DFT results

## LiRu7N (Amm2)
r2SCAN results
absorption length at 30.4 nm (TDDFT): 19.4 nm
absorption length at 58.4 nm (TDDFT): 4.3 nm
reflectivity at 30.4 nm (TDDFT): 0.98 %
reflectivity at 58.4 nm (TDDFT): 26.1 %

## Bi2Th2O6Se (Pnnm)
Meep, on r²SCAN with the gap of HSE06 results
extinction ratio of the wire grid at 248 nm: 45.3 dB
wire-grid polarizer transmittance at 248 nm: 42 %

## magnesium indium telluride (R3̄m)
HSE06+D3 results
cell volume per atom: 32 Å^3/atom

## Lu₃O₄F (C2/c)
r2SCAN results
shear modulus: 63 GPa
Young's modulus (Y): 160 GPa

## MgSb₂Te₄(0001) surface (R3̄m)
r²SCAN+rVV10 results
ionization energy: 5.0 eV

## AgIn₂SbTe₂ (I4̄m2)
Boltzmann equation in r²SCAN+rVV10 results
anisotropy factor κ_lat(max)/κ_lat(min) at T = 300 K from the BTE with the r2SCAN meta-GGA: 1.61
lattice thermal conductivity along the least conductive direction at 300 K (BTE, r2SCAN): 1.55 W/m-K
mean fractional phonon linewidth ⟨Γ/ω⟩ at T = 300 K from vdW-corrected r²SCAN: 3.6 %
orientation-averaged phonon thermal conductivity at 300 K from r²SCAN Boltzmann transport calculations: 2.19 W/m-K

## rubidium tellurite (P3̄)
r2SCAN results
net magnetization: 0.0 μB per atom

## NaCa₃Gd₄Ti₃Ta₄NbO₂₈(010) surface (P2/m)
r2SCAN results
γ_surf: 1.4 J/m^2